Calculated properties

rev-vdW-DF2 gives Sn2Ge2SSe3 [Pm] (+2.4% biaxial strain in the (001) plane) a distance from S to its farthest first-shell neighbor of 2.552 angstrom and a lattice strain perpendicular to the (001) planes of -1.353 %.

PBE predicts that Zn3S2Se [C222] (+1.2% uniaxial strain along [010]) has a distance from S to its farthest first-shell neighbor of 2.423 angstrom and a mean transverse strain ε_trans of -0.318 %.

PBE gives Zr2O3S [Pmm2] a distance from S to its farthest first-shell neighbor of 2.771 angstrom.

r2SCAN predicts that barium zinc oxysulfide (BaZnOS) [Cmcm] has a distance from S to its farthest first-shell neighbor of 2.325 angstrom.

PBEsol predicts that Sr₃Nb₂S₇ [C2/m] (at 1 gigapascals) has a distance from S to its farthest first-shell neighbor of 2.456 angstrom and a volume change of -1.234 %.

PBEsol predicts that lead(II) sulfite (PbSO₃) [P2₁/m] (uniaxial [001] strain of -1%) has a distance from S to its farthest first-shell neighbor of 1.543 angstrom and a mean transverse strain ε_trans of 0.238 %.

r2SCAN predicts that KAu₃S₂ [C2/m] (uniaxial [001] strain of +2.25%) has a distance from S to its farthest first-shell neighbor of 2.341 angstrom.

rev-vdW-DF2 predicts that VFeS₂F₂ [Pmm2] has a distance from S to its farthest first-shell neighbor of 2.352 angstrom.